DFT results

Crystal; Case; Theory; Remark; Result
a shorted capacitor of wurtzite Al0.67Sc0.33N (0001) between W(110) electrodes; 8 cation planes thick, ordered alloy with zigzag chains of the rarer cation, bcc W strained to fit the film, abrupt single-domain model, with 1/3 N added for each outermost cation at its top interface; LDA on r²SCAN+rVV10 geometries; not checked against measurements; "shift in the average of the top and bottom electron barriers on switching the polarization from down to up -0.07 eV; energy difference between the two polarisation directions (upward minus downward) -0.69 J m⁻²"
BaTiO₃(001) thin-film capacitor (polar tetragonal P4mm phase) with VN(001) electrodes at zero bias (short circuit); 16 cation planes, TiO₂-terminated bottom and BaO-terminated top, rock-salt VN electrodes strained to the film, abrupt single-domain model; PBEsol on r²SCAN+rVV10 geometries; "not checked against measurements; carriers spilled into the film in r2SCAN+rVV10, so barriers and fields reflect a pinned band edge, not the interface"; shift in the average of the top and bottom electron barriers on switching the polarization from down to up 0.14 eV
Ir(001)/P4mm-PbZr₀.₅Ti₀.₅O₃(001)/Ir(001) junction in short circuit; 16 cation planes thick, ending in (Zr,Ti)O2 below and PbO above, ordered alloy, fcc Ir strained to fit the film, abrupt single-domain model; TASK on r²SCAN+rVV10 geometries; "not checked against measurements; a band edge is near the Fermi level in r2SCAN+rVV10, so carriers may spill into the film"; shift in the average of the top and bottom electron barriers on switching the polarization from down to up 0.52 eV